Simulation summary

formula; case; functional; remark; energy of substitution [eV]
double perovskite NaLa2RuO6; Ca(Na) defect, 1 in every 4 substituted; PET-OMat-S (machine-learned potential); not the ground state; -2.65